Computed values

According to r2SCAN with spin–orbit coupling, Ag1 F6 Na1 Zn2 [#15] has a valence spin splitting of 0.00 meV, a valence spin splitting coefficient α of 0.00 eV Å, a conduction spin splitting of 0.00 meV and a conduction spin splitting coefficient α of 0.00 eV Å.